First-principles data

Q: What does PBEsol ΔSCF on r2SCAN geometries give for the fluorine-strontium pair (F_O–Sr_Hf) in baddeleyite-type HfO2 (charge -1, on the O site with 3 Hf at 2.04 to 2.14 Å, atom: Hf with 6 O at 2.04 to 2.22 Å and 1 F at 2.07 Å, 2.1 Å from the defect) (remark: such values missed their lab check, which had only other elements; the frozen core may make Hf's shifts 10 to 20% too large)?
A: The Hf 4f core-level shift (CLS) referenced to the ideal bulk crystal is 0.10 eV.

Task: estimate the r2SCAN ΔSCF result for the hafnium-vacancy pair (Hf_Ga–V_Ga) in β-Ga2O3 (space group C2/m, no. 12) (charge -2, on the Ga site with 4 O at 1.84 to 1.87 Å, atom: Hf with 6 O at 2.04 to 2.08 Å, part of the defect) (remark: such values missed their lab check, which had only other elements; the frozen core may make Hf's shifts 10 to 20% too large).
Answer: Hf 4f core-level binding energy shift relative to substitutional Hf on the Ga site in charge state +1 -1.72 eV, initial-state contribution to the Hf 4f core-level shift relative to substitutional Hf on the Ga site in charge state +1 -1.74 eV and final-state screening term in ΔEB(Hf 4f) relative to Hf_Ga(q = +1) 0.02 eV

Task: estimate the r2SCAN ΔSCF on HSE06 geometries result for a Hf atom (bonded to 5 O at 1.98 to 2.17 Å and 1 F at 2.72 Å; bonded to the added F; 0.9 Å into the amorphous HfO2 from the interface) at an O vacancy with added F (charge +1; 0.9 Å into the amorphous InGaZnO4 from the interface) in a stack of a-HfO2/a-InGaZnO4 stack (remark: atoms' shifts narrowly missed their lab check; one small model of the interface; includes a wider rearrangement of the stack; the frozen core made Hf's shifts 21% too large in test molecules).
Answer: Hf 4f core-level shift with respect to the mean binding energy in the interior of a-HfO2 without the defect 0.21 eV

Q: What does HSE06 ΔSCF give for a Hf atom (bonded to 6 O at 2.03 to 2.36 Å; 3.1 Å from the defect's centre; 0.5 Å into the amorphous HfO2 from the interface) at an O vacancy with added N (charge +4; spin moment 1 μB; 0.3 Å into the amorphous In2O3 from the interface) in a stack of a-HfO2/a-In2O3 stack (remark: atoms' shifts narrowly missed their lab check; one small model of the interface; the mean of any spin-split line; includes a wider rearrangement of the stack; atoms move off their sites; the frozen core made Hf's shifts 21% too large in test molecules)?
A: The XPS binding-energy shift of Hf 4f from the same atom's defect-free value is 0.70 eV.